Ba2SrAu2Al2O5 (space group I4/mmm) / r2SCAN / ΔH_f -2.50 eV/atom
NbAl5 (space group P6322) / r2SCAN / relative spread of the superconducting gap over the Fermi surface (r2SCAN, with any SOC correction) 31 % / clean-limit London penetration depth (r2SCAN, with any spin-orbit correction) 80 nm / intrinsic coherence length ξ_0 (r²SCAN, SOC-corrected where applicable) 14 nm / λ⟨ω²⟩ (r2SCAN, with any SOC correction) 678 meV² / Allen-Dynes logarithmic average frequency ω_ln (r2SCAN, any SOC correction included) 21.3 meV / J_d (clean limit) 117 MA/cm²